non-SCC DFTB (tight binding) predicts that coesite (SiO2) (C2/c) has a frequency of the lowest Γ-point optical mode (negative values denote imaginary frequencies) of 76.04 cm^-1.
LDA gives In2TeSe (R3m) a frequency of the lowest Γ-point optical mode (negative values denote imaginary frequencies) of 36.47 cm^-1.